DFT results

* bimolecular surface step between Pt(acac)* and O* on Pt(111) that yields Pt(CH3C(O)CHC(CH2)O)* + OH*, acac: acetylacetonate: harmonic transition-state theory on optB88-vdW//rev-vdW-DF2 (remark: the same calculation in rev-vdW-DF2 missed its lab check on barriers; the barrier may be too low, as DFT didn't follow the whole path) log10 of the forward rate constant in s⁻¹ at 200 °C, per site at unit coverages 0.5, log10 of the forward rate constant in s⁻¹ at 300 °C, per site at unit coverages 2.3, log10 of the forward rate constant in s⁻¹ at 400 °C, per site at unit coverages 3.6, log10 of the backward rate constant in site⁻¹ s⁻¹ at 300 °C and unit coverages 2.6
* α-cristobalite SiO2(101) with 4.9 Q³ silanols/nm², S atom (in ClHSSb; bonded to H and Sb; accepting an H bond from O) of the adsorbed product of the step O-SbCl2* + H2S → O-SbCl(SH)* + HCl (earlier: SbCl3 binds at O-H and loses Cl as HCl), adsorbed at a surface density of 0.61 × 10¹⁴ per cm²: PBEsol ΔSCF on r2SCAN+rVV10 geometries (remark: its lab check passed, but had no case like this; the product may have lower forms; less sure, as electrons probably drifted into a level that the hole pulls down) BE(S 2p3/2) relative to E_vac of the surface prior to adsorption (single-line experimental calibration) 168.64 eV
* gallium(III) nitride (GaN), Ir substitutional on Ga, charge +1, spin 1/2, about Cs symmetry, nucleus: Ga with 4 N at 1.93 to 1.99 Å, 3.13 Å from the atom with the most spin, mean of 2 alike: r2SCAN on HSE06 geometries (remark: the isotropic part lacks core polarization; in a test radical the isotropic part was over 25% off the all-electron value) A_iso(⁶⁹Ga) -16.6 MHz, axial hyperfine coupling constant b of ⁶⁹Ga (with A∥ = a + 2b) 1.09 MHz
* interstitial O near the interface of Hf0.5Zr0.5O2/SiO2 on Si(001), 0.2 Å into the amorphous SiO2 from interface 3, the second interface of SiO2 with Hf0.5Zr0.5O2, bonded to 1 Hf + 2 Si at charge -2: HISS (remark: one site in one model; shallow levels aren't counted) defect charge stable across the Si bandgap -2 e
* monoclinic HfO2 (P21/c), Si on Hf's site next to a vacancy of O, on the O site with 3 Hf neighbours at a mean 2.08 Å, net spin 0 μB at charge -2 and 1 μB at charge -3, in a metastable form at charge -2: DD-r2SCAN (remark: it has rearranged away from the named sites; a lower electronic state was found; one charge is never the lowest (negative U); the host also self-traps holes; such values missed their lab check) emission bandwidth at 0 K for hole capture by a center of charge -3 0.42 eV
* adsorbate-free Ni(111) surface, ordered monolayer of the phosphonic acid C6H7O3P (R-PO(OH)2 → RPO3H* + ½ H2, R = phenyl), molecules packed at 3.85 per nm², 2 to a cell: BEEF-vdW on rev-vdW-DF2 geometries (remark: not checked against measurements) grafting energy per molecule from the vapour onto the ungrafted surface (favourable when negative) -1.29 eV, bare-substrate work function 5.28 eV
* β-Ga2O3 (C2/m), Mo on Ga's site, charge +1, spin 1, on the Ga site with 6 O at a mean 2.00 Å, about C1 symmetry, nucleus: Ga with 4 O at 1.82 to 1.87 Å, 3.36 Å from the atom with the most spin: PBEsol on HSE06 geometries e²qQ/h for ⁶⁹Ga 19.2 MHz, net unpaired spin inside the atomic Voronoi polyhedron 0.008 electrons
* orthorhombic dinickel silicide (Ni2Si) (Pnma), free-standing [001] NW (diameter 0.76 nm), 30 atoms per unit cell, composition Ni20Si10: r2SCAN (remark: not checked against measurements; magnetic here, unlike the bulk, perhaps spuriously) energy ΔE above the bulk crystalline phase (T = 0 K) 0.799 eV atom⁻¹, surface excess energy based on nominal area at 0 K 2.29 J/m2
* amorphous Al2O3/amorphous In3GaZn2O8 heterostructure, O atom (bonded to 1 H at 0.96 Å, 1 Al at 1.91 Å and 1 In at 2.11 Å; bonded to the added H; 0.6 Å into the amorphous In3GaZn2O8 from the interface) at an In vacancy with added 2 H (charge -1; 2.0 Å into the amorphous In3GaZn2O8 from the interface) in a stack: PBEsol ΔSCF on HSE06 geometries (remark: atoms' shifts narrowly missed their lab check; one small model of the interface) defect-induced shift in the O 1s binding energy of the same atom 1.36 eV, initial-state contribution to the O 1s core-level shift relative to the same atom without the defect 0.43 eV, contribution of final-state screening to the oxygen 1s XPS shift compared with the same atom without the defect 0.93 eV
* transition state for conversion of W(OH)Cl5 and H2O into W(OH)2Cl4 and HCl by homogeneous vapor-phase protonolysis, along the singlet reaction coordinate: ωB97X-D3(BJ) magnitude of the imaginary vibrational frequency 752 1/cm, q_Hirshfeld (first reactant fragment) -0.04 e
* the gas-phase ligand exchange AlH2Cl + BH3 → AlH3 + BH2Cl: ωB97X-D3(BJ) reacting Al-Cl bond length in reactant 1 2.10 Å, MBO of the reacting Al–Cl bond in reactant 1 1.18, Al partial charge in the first reactant (Hirshfeld scheme) 0.52 e, reacting B-H bond distance in reactant 2 1.20 Å, MBO(B–H) for the reacting bond in the second reactant 0.98, Hirshfeld charge at the B center of the second reactant 0.18 e
* gallium(III) phosphide (GaP), H-N pair (H_i–N_P), charge 0, spin 1/2, about C3v symmetry, nucleus: N with 1 H at 1.04 Å and 3 Ga at 2.03 Å, part of the defect, 3.16 Å from the atom with the most spin: HSE06 ¹⁴N Fermi contact hyperfine constant 56.9 MHz, nitrogen-14 anisotropic hyperfine parameter (A∥ − a)/2 4.30 MHz, e²Qq/h (¹⁴N) -0.04 MHz, net unpaired spin inside the atomic Voronoi polyhedron 0.080 electrons, s-orbital spin population in the atom's PAW sphere 0.018 electrons, p-projected spin magnetization within the atom's PAW sphere 0.054 electrons
* Ge diffusion along the coincidence interface of Ru(0001) with Ti-terminated TiN(111), lattices matched 16:13 by surface cells, in-plane rotation 13.9°, TiN lattice strained to fit by 0.3% and 0.3%: r2SCAN (remark: this method missed its lab check; an idealized interface) total activation energy for diffusion along [2-1-10] 3.59 eV, total activation energy for diffusion along [01-10] 3.59 eV, minimum activation energy over directions, referenced to bulk diffusion -0.86 eV, segregation-corrected activation energy difference, Q_gb + E_seg − Q_bulk (easiest direction) -1.55 eV
* layered hexagonal polymorph of AlN (kept unbuckled) containing 2.08% calcium in its cation sublattice and 2.08% oxygen in its anion sublattice, no applied stress, one SQS realization with cell contents Al47CaN47O: r2SCAN+rVV10 effective coordination number (ECN) of Al 4.6, mean bond length around Al 1.945 Å, effective coordination number (ECN) of Ca 5.0, mean bond length around Ca 2.187 Å, effective coordination number (ECN) of N 4.6, mean bond length around N 1.947 Å
* the reaction Si2Cl6* → 2 SiCl3* on Si-terminated CoSi2(111) precovered with 0.7 iPr-dad per nm², 1.49 nm² cell, iPr-dad: 1,4-diisopropyl-1,4-diazabutadiene: optB88-vdW//rev-vdW-DF2 (remark: the same calculation in rev-vdW-DF2 missed its lab check on clean surfaces' barriers; only an estimate, as no saddle converged; the clean surface's cell may differ in width; the clean surface's value is doubtful) change in transition-state energy from the clean surface, with both energies relative to the gas -0.67 eV
* near-interface oxygen vacancy in the HfO2/Ga-terminated GaAs(001) stack, 5.7 Å into the amorphous HfO2 from interface 2, the lower cation-terminated (001) face of GaAs against HfO2, at a site bonded to 3 Hf: HSE06 (remark: one site in one model) total spin moment in charge state +1 1 Bohr magnetons, closest Hf–Hf distance across the vacancy at charge +1 3.38 Å, Hirshfeld spin moment of the Hf atom carrying the most spin, charge state +1 0.42 Bohr magnetons
* tetragonal Mg1 Se2 Zn1 (P-4m2), Sn substitutional on Zn, ordered alloy: HSE06 (remark: the host's gap may be too narrow) E(+2/+1) - E_VBM 1.33 eV, E_CBM - E(+2/+1) 1.61 eV, E(+1/0) - E_VBM 1.63 eV, donor ionization energy (+1/0) 1.31 eV
* amorphous In2O3, reaction In-O + CH3OH → In-OCH3 + H-O of one molecule with one In-O bond, at one 2.19 Å bond picked as typical, with the attacked In bonded to 6 O, and the leaving O to 4 In at angles of 97°, 98° and 99° to the bond: r2SCAN on r2SCAN+rVV10 geometries (remark: the same calculation in r2SCAN+rVV10 missed its lab check on reaction energies; a learned potential made the glass; other bonds change too; the search is unsure in glasses with a metal; the molecule splits at another bond first; the attacked bond doesn't fully break) Δ_rE relative to the infinitely separated molecule and glass, negative if exoergic 3.58 eV
* ferroelectric o-phase (Pca21) Hf0.5Zr0.5O2 (001) layer between two grounded W (110) contacts, 8 cation monolayers, chemically ordered alloy, epitaxially strained bcc W, ideal abrupt monodomain, nonpolar reference cubic fluorite, P up from the bottom to the top electrode, single interstitial H between cation planes 6 and 7 (from the bottom), one per 79 Å² of cell area, charge-neutral, planes counted from the interface P points away from (the bottom): r2SCAN+rVV10 (remark: not checked against measurements) electronic density of states D(E_F) in cation layer 1 0.10 per eV per cation, electronic density of states D(E_F) in cation layer 2 0.0060 per eV per cation, electronic density of states D(E_F) in cation layer 3 0.00032 per eV per cation, electronic density of states D(E_F) in cation layer 4 2.7e-05 per eV per cation, electronic density of states D(E_F) in cation layer 5 5.5e-05 per eV per cation, electronic density of states D(E_F) in cation layer 6 0.00068 per eV per cation
* gas-phase abstraction by NH2 from Cu(acetylacetonate)2, giving Cu(CH3C(O)CHC(CH2)O)(acetylacetonate) + NH3, acac: acetylacetonate: transition-state theory with Eckart tunneling on PBE0-D3(BJ)//ωB97X-D3(BJ) (remark: not checked against measurements) log10 k at 100 °C (high-pressure limit, k in cm³ molecule⁻¹ s⁻¹) -14.3, log10 k at 200 °C (high-pressure limit, k in cm³ molecule⁻¹ s⁻¹) -14.0, log10 k at 300 °C (high-pressure limit, k in cm³ molecule⁻¹ s⁻¹) -13.8, log10 k at 400 °C (high-pressure limit, k in cm³ molecule⁻¹ s⁻¹) -13.6
* gas-phase oxidative addition MoHCp(CO)2 + H2O → MoH2Cp(OH)(CO)2: ωB97X-D3(BJ) Mo partial charge in the first reactant (Hirshfeld scheme) 0.36 e, reacting O-H bond distance in reactant 2 0.96 Å, MBO(O–H) for the reacting bond in the second reactant 1.00, Hirshfeld charge at the O center of the second reactant -0.33 e
* AlAs (F-43m) with Si on 6.25% of the As sites (1.4×10²¹ cm⁻³), periodic array of neutral dopants, at the undoped r2SCAN lattice, no spin-orbit coupling: LAK on r2SCAN geometries (remark: the same calculation in HSE06 missed its lab check) calculated ΔE_g on doping (host-like band edges) -0.180 eV
* HfO2 in the tetragonal P42/nmc phase with 6.25% yttrium and 6.25% tantalum substitution on the cation sublattice, epitaxially strained to the (001) plane of the polar phase at 0% biaxial strain, in its own lowest-energy orientation, single Hf28Y2Ta2O64 SQS: LDA (remark: the same calculation in r2SCAN+rVV10 missed its lab check; the tetragonal cell is distorted, and is tetragonal only on average) relative energy with respect to the ferroelectric Pca2_1 film 57.3 meV per formula unit
* Ta (P42/mnm), interstitial Fe: RPBE on r2SCAN geometries (remark: not checked against measurements) Fe defect formation energy (reference: elemental bulk Fe) 1.43 eV
* GaF3(01-12) at its sixfold site, reaction Ga* + 3 F* + SiBr4(g) → Ga vacancy + GaF2Br(g) + SiFBr3(g) at a top Ga atom (originally bonded to 6 F), 2.01 nm² cell: rev-vdW-DF2//r2SCAN+rVV10 (remark: r2SCAN+rVV10 missed its lab check on which materials etch) ΔE_rxn per atom removed (overall reaction) 2.59 eV
* product complex of the gas-phase ligand exchange SnCl2 + Al(N(CH3)2)3 → Sn(N(CH3)2)Cl + Al(N(CH3)2)2Cl, multiplicity = 1: ωB97X-D3(BJ) relative entropy at 298 K and 1 bar (vs. separated reactants) -207.3 J/(mol K), bond length d_Sn–N of the additional bond between the two reacting species 2.24 Å, Mayer bond order for the additional inter-reactant Sn-N bond 0.48, q_Hirshfeld (first reactant fragment) -0.16 e
* cubic scandium(III) oxide (Ia-3), interstitial Co (Co_i) diffusion, path: the lowest for long-range travel, charge +1: PBEsol (remark: the supercell may bias an open shell's anisotropy; not checked against measurements) lowest eigenvalue of the saddle-point elastic dipole tensor relative to the orientation-averaged ground state (positive for lattice expansion) -2.8 eV, middle eigenvalue of ΔP = P_saddle − ⟨P_ground state⟩, with ⟨ ⟩ the average over orientations (positive for lattice expansion) 7.2 eV, largest eigenvalue of ΔP_ij = P_ij(saddle) − ⟨P_ij(ground state)⟩ averaged over orientations (positive for lattice expansion) 8.4 eV
* •N≡Ga3 dangling bond with an added H, near the interface of Si3N4 on polar-face GaN, at a depth of 1.0 Å in GaN, measured from interface 2 between its N face (000-1) and Si3N4: r2SCAN (remark: one site in one model; a lower structure may be missing; not checked against measurements) E_b(H) at constant q = 0 (vs. free H atom, E_b > 0 means bound) 4.77 eV, binding energy relative to an isolated H atom (positive if bound) with the Fermi level at the valence band maximum of GaN 4.77 eV, binding energy relative to an isolated H atom with the Fermi level at midgap of GaN (positive = bound) 4.42 eV, H removal energy referenced to the free atom at E_F = E_v + E_g of GaN (positive if bound) 3.24 eV
* the reaction Ti(NH3)CpCl* → Ti(NH3)(Cp)* + Cl* on N/Ti-terminated TiN(100): harmonic transition-state theory on rev-vdW-DF2 (remark: this method missed its lab check on barriers; a lower minimum than the products' lies just after the saddle) log10 of the backward rate constant in site⁻¹ s⁻¹ at 300 °C and unit coverages 12.7
* substitutional Ti on the Ru sublattice at the Σ7 (321)/[-111] STGB in CsCl-type RuAl, one segregated atom for every 1.00 nm² of boundary: RPBE (remark: not checked against measurements) change in ideal work of separation per segregant atom, Rice-Wang thermodynamic model, segregant remaining at its as-fractured site (negative if embrittling) 0.02 eV
* monoclinic arsenic(III) telluride, Si interstitial, best-case growth conditions for incorporation, μ_Si = -0.28 eV with the elemental standard state as zero: r2SCAN+rVV10 with HSE06 band edges (remark: a lower state may be missing; the guest may have taken a host atom's site; not checked against measurements) formation energy in the +2 charge state with the Fermi level at the valence band maximum 0.13 eV, ΔH_f (E_F = E_VBM + E_g/2) 0.90 eV
* 4H-silicon carbide, Sc-Mg pair (Sc_Si–Mg_Si), 4H polytype, charge +1, spin 2, on the hexagonal site of Si and the quasi-cubic site of Si, about Cs symmetry, nucleus: C with 3 Si at 1.86 to 1.88 Å and 1 Sc at 2.16 Å, with the most spin: HSE06 (remark: the ground state is unsure) smallest-magnitude principal component of the carbon-13 HFC tensor 1.24 MHz, A(¹³C) principal value (second largest in magnitude) 1.48 MHz, ¹³C hyperfine principal value A_zz (largest in magnitude) 43.0 MHz, core-polarization contribution to the ¹³C isotropic hyperfine coupling constant -15.9 MHz